Simulation summary

V9Ir in No. 12
functional: r²SCAN
density of states N(E) averaged over approximately E_F ± 0.2 eV: 1.115 states/eV per atom

GaAlSe3 in No. 161, neutral Ga_{Al}, 30-atom cell, chemical potentials of the pure elements
functional: r²SCAN
remark: doubtful
ΔE_f: 1.1 eV

Ba2Sr3Ga5Sn in No. 187, neutral Ba_{i}, 33-site supercell
functional: HISS
density of states N(E) averaged over approximately E_F ± 0.4 eV: 0.212 states/eV per atom

VMnCo4Ga2 in No. 166, neutral Co_{V}, 32-site supercell
functional: PBEsol+DMFT
largest screened d-shell local moment in the paramagnetic phase: 3.435 μB
largest unscreened (instantaneous) d-shell local moment: 3.616 μB

TiAl3-type Pd3In in I4/mmm, Sb substituting for Pd (site 2 of 2), 1 in 24
functional: HSE12s
density of states N(E) averaged over approximately E_F ± 0.4 eV: 0.285 states/eV per atom

Sn3S3Se2Te in No. 1, I_{Te}, 1 out of 4
functional: r²SCAN+D3(BJ)
lattice parameter a: 3.789 angstrom
b-axis length: 6.259 angstrom
c lattice constant: 10.05 angstrom
⟨d⟩ from the doped site to its 3 NNs: 3.063 angstrom
atomic volume change ΔΩ/Ω_0: 0.972 %

Co4Fe4Pd3PtNi4 in No. 12
functional: r²SCAN
density of states N(E) averaged over approximately E_F ± 0.4 eV: 0.641 states/eV per atom
electron spin polarization in an energy window around E_F: -60.57 %
maximum site-projected spin moment: 3.193 μB
formation energy referenced to the P2/m phases of CoFePdNi and CoFePtNi: -1.218 meV/atom

Ag2ZnF5 in Cmcm, (001) surface, 10.6 Å film
functional: r²SCAN+SOC
density of states N(E) averaged over approximately E_F ± 0.2 eV: 0.653 states/eV per atom